Calculated properties

Compound, Space group, System, Functional, Computed band gap [eV]
bismuth selenochloride, #186, -, DD-r2SCANH+SOC, 1.46
GaInAs2O8, #71, -, r2SCAN, 1.07
In2Ru2YC, #123, -, r2SCAN+SOC, 0.00
Zn5MgSr, #119, on the lattice of SrMgAu5, HSE06, 0.00
AgBSe2, #9, at 2 GPa, N12-SX, 1.69
TiZn5, Cmmm, -, HSE06, 0.00
MgCa2H6, #164, -, HSE06, 2.96
V4WSc, #216, -, HSE12, 0.00